Calculated properties

Within r2SCAN, the (101) face of As3 In5 Se3 (Cm) is found to have a surface energy σ of 0.52 J m⁻².
Within r2SCAN, the (001) surface of Ba3Hf2O7 (I4/mmm) is found to have a surface energy σ of 0.57 J m⁻².
The (001) face of Ag2 Al2 Se3 Te1 (C2) was studied in r2SCAN, where its surface energy σ equals 0.35 J m⁻².
Within r2SCAN, the (20-23) face of hexagonal perovskite Ba3MgRu2O9 (remark: may be polar) is found to have a surface energy σ of 1.19 J m⁻².
Within r²SCAN+rVV10, the (0001) face of F48 Mo1 Se7 (R-3) is found to have a surface energy σ of 0.10 J m⁻².
Within r2SCAN, the (10-10) face of B1 Ce1 Pt4 (P6/mmm) is found to have a surface energy σ of 1.57 J m⁻².
The (11-20) face of Ge1 Ti2 (P63/mmc) was studied in r2SCAN, where its surface energy σ equals 1.73 J m⁻².
Within r²SCAN+rVV10, the (001) face of Ga2 N1 Y4 (I4/mmm) is found to have a surface energy σ of 0.91 J m⁻².
Within r²SCAN+rVV10, the (100) face of Br1 Hg2 In1 (Cmcm) is found to have a surface energy σ of 0.32 J m⁻².
The (101) face of Cu3 Pd2 Pr1 (Imm2) was studied in r2SCAN, where its surface energy σ equals 1.31 J m⁻².
Within r2SCAN, the (100) face of La2 O4 Zn1 (P42/ncm) (remark: may be polar) is found to have a surface energy σ of 2.07 J m⁻².
Within r2SCAN, the (10-14) face of Ba2 Bi1 Ir1 O6 (R-3) is found to have a surface energy σ of 0.67 J m⁻².
The (001) face of Ga3 N20 O56 Tc1 (I-4) was studied in r²SCAN+rVV10 (remark: perhaps lowered by a distortion), where its surface energy σ equals 0.23 J m⁻².
The (121) face of Mg2 Se4 Si1 (Pnma) was studied in r²SCAN+rVV10, where its surface energy σ equals 0.55 J m⁻².
Within r2SCAN, the (211) surface of ErAl2 (Fd-3m) is found to have a surface energy σ of 1.48 J m⁻².
The (201) face of Ga2 Mg1 Th2 (P4/mbm) was studied in r2SCAN, where its surface energy σ equals 1.27 J m⁻².
Within r2SCAN, the (112) surface of Ti3VMo (P21/m) is found to have a surface energy σ of 2.29 J m⁻².
The (100) face of N1 Zn3 Zr3 (Fd-3m) was studied in r2SCAN, where its surface energy σ equals 1.96 J m⁻².
Within r2SCAN, the (01-12) face of Al4 Co2 Mn1 (R-3m) is found to have a surface energy σ of 2.03 J m⁻².
Within r2SCAN, the (110) face of iron digermanide (I4/mcm) is found to have a surface energy σ of 1.11 J m⁻².
The (0001) face of Al1 C2 Ga1 Hf4 (P-6m2) was studied in LDA, where its surface energy σ equals 2.06 J m⁻².
The (130) surface of Ti3CSb (Cmcm) was studied in r2SCAN, where its surface energy σ equals 1.40 J m⁻².
Within r2SCAN, the (110) face of Ni1 Zn1 Zr4 (I422) (spin polarisation off) is found to have a surface energy σ of 1.87 J m⁻².
Within r2SCAN, the (100) surface of LaNi2Al3 (Cmcm) (no spin) is found to have a surface energy σ of 1.53 J m⁻².
Within r²SCAN+U+rVV10, the (1-12) face of Bi3 La1 Ni4 O12 (P1) is found to have a surface energy σ of 1.24 J m⁻².
The (101) face of La3 O7 Sb1 (Cmcm) was studied in r2SCAN, where its surface energy σ equals 0.98 J m⁻².
Within rev-vdW-DF2, the (0001) face of C2 Y3 (P-3m1) is found to have a surface energy σ of 0.61 J m⁻².
Within r2SCAN, the (11-1) face of Au8 Ga1 K4 (C2/m) is found to have a surface energy σ of 0.50 J m⁻².
Within r2SCAN, the (201) face of Ge1 Rh1 Y1 (Pnma) is found to have a surface energy σ of 1.47 J m⁻².
The (010) face of wittichenite (BiCu3S3) was studied in r²SCAN+rVV10, where its surface energy σ equals 0.59 J m⁻².
Within r2SCAN, the (100) face of Ag1 Ga5 O8 (F-43m) is found to have a surface energy σ of 0.66 J m⁻².
Within r²SCAN+rVV10, the (201) surface of Sr2Nb5O9 (P4/mmm) is found to have a surface energy σ of 1.65 J m⁻².